Computed values

formula & case & method & remark & result \\
\hline
O vacancy with 2 of its neighboring O swapped for 2 N, near the a-SiO2/a-InGaZnO4 interface & 0.8 Å into the amorphous InGaZnO4 from interface 1 & HSE06 hybrid DFT & one site in one model; involves a charge at which two N have bonded as N2 or its anion; includes a wider rearrangement of the stack; an unsure charge correction; its depth differs with its charge; this method missed its lab check & thermodynamic transition level ε(+6/0) relative to the valence band maximum of amorphous InGaZnO4 2.11 eV; thermodynamic transition level ε(+5/0) relative to the valence band maximum of amorphous InGaZnO4 2.08 eV \\
near-interfacial V_O defect containing 2 added H atoms, a-HfO2 on a-InGaZnO4 & 2.0 Å into the amorphous InGaZnO4 from interface 2 & HISS & one site in one model; a metastable level in HSE06; the glass itself may hold the carrier; the passivant doesn't stay bonded at the defect; the same calculation in HSE06 missed its lab check & thermodynamic transition level ε(+3/+2) relative to the valence band maximum of amorphous InGaZnO4 2.80 eV \\
O vacancy with 2 of its neighboring O swapped for 2 N, near the a-Al2O3/a-InGaZnO4 interface & 0.6 Å into the amorphous Al2O3 from interface 1 & HISS & one site in one model; a metastable level in HSE06; involves a charge at which two N have bonded as N2 or its anion; a nearby site is lower; a lower state of another sort isn't counted; the defect moves or rebonds away from this site; includes a wider rearrangement of the stack; an unsure charge correction; the same calculation in HSE06 missed its lab check & thermodynamic transition level ε(+5/+4) relative to the valence band maximum of amorphous InGaZnO4 3.26 eV \\